DFT results

NaRhGe2O6 [P-31m, trigonal], temperature: 300, mass of: Na, mass: 6.5 by Boltzmann equation in PET-MAD, on a structure that the potential relaxed and DFT didn't, with Na's mass set to 6.5 => share of the lattice thermal conductivity that is tunnelling between modes at 300 K by the Boltzmann equation in a learned potential, with one element's mass changed 6.20 %, share of the heat-carrying phonons' scattering that is by four-phonon collisions at 300 K by the Boltzmann equation in a learned potential, with one element's mass changed 15.9 %, free path beyond which half of the heat is carried at 300 K by the Boltzmann equation in a learned potential, with one element's mass changed 15.5 nm, lattice thermal conductivity along a at 300 K by the Boltzmann equation in a learned potential, with one element's mass changed 10.19 W/(m K), lattice thermal conductivity along b at 300 K by the Boltzmann equation in a learned potential, with one element's mass changed 10.19 W/(m K), lattice thermal conductivity along c at 300 K by the Boltzmann equation in a learned potential, with one element's mass changed 0.72 W/(m K)
dehydroxylated pyrophyllite (Al2Si4O11) [P-1] by r²SCAN+D4 => calculated band gap 4.97 eV